First-principles data

formula  symmetry  case  theory  remark  result
bare Pd(111)  -  surface Pd atom (bonded to 9 Pd, and to O of the adsorbate; level with the adsorbate-free surface's top heavy atom) beside intact adsorbed hexafluoroacetylacetone (enol), coverage 0.95 per nm²  r2SCAN on r2SCAN+rVV10 geometries  -  Bader charge of Pd (ground state) 0.14 e; Bader charge of Pd (with the core hole, counting its charge) 0.28 e
nickel disilicide (NiSi2)  Fm-3m  Pd-on-Si substitution  r²SCAN  -  Bader charge of Pd -0.50 e; magnetic moment of Pd 0 μB; relaxation volume -2.2 Å³; shortest Pd-Ni distance 2.55 Å; shortest Pd-Si distance 2.58 Å
Ir  Fm-3m  cleavage through a sheet of Pd on Ir sites in the (111) plane, 3.91 Pd per nm² or 1 per 4 primitive cells of the plane, neutral cell, cut between atomic planes 2.22 Å apart, with Pd on the relaxed surface after cleaving  r²SCAN  -  Bader charge of Pd 0.03 e; shortest Pd-Ir distance 2.723 Å; height of Pd above the outermost host atom 0.16 Å
Pd atom dissolved interstitially in amorphous Mo2C  -  relaxed from the largest voids, mean over sites  r²SCAN  a learned potential made the glass  Bader charge of Pd (at rest) -0.50 e; Bader volume of Pd (at rest) 15.4 Å³; magnetic moment of Pd (at rest) 0 μB; distance from Pd to its nearest atom (at rest) 2.18 Å